{"compound": "LiPaO3", "space_group": "C2221, #20", "system": "(130) face", "method": "r2SCAN+rVV10", "ionisation energy [eV]": 6.22}